{"formula": "Ag3AuCu2Ga4", "sg": "Amm2, no. 38", "xc": "PET-OMat-S (machine-learned potential)", "ΔH_f [eV atom⁻¹]": -0.04}
{"formula": "Ir7NiSn3Ge", "sg": "Cm", "xc": "N12", "remark": "doubtful: it includes the strain energy of another functional's geometry", "ΔH_f [eV atom⁻¹]": -0.16}